First-principles data

When the band of the symmetric C-H stretch of CH2 bonded to C and N (mixed with the symmetric C-H stretch of CH3 bonded to C; one mode per cell) at the reacting site after the step O-H* + SiMe3(NEt2) → O-SiMe2(NEt2)* + CH4 on (101) surface of α-cristobalite SiO2 with 4.9 Q³ silanols/nm² (1.6 nm² cell) is calculated with r²SCAN+rVV10 (remark: the product may have lower forms), the mean bond distance of the stretching bonds is 1.095 Å, the Cartesian interatomic force constant along the bond is 29.2 eV/Å² and the band composition (share of the assigned motion) is 62 %.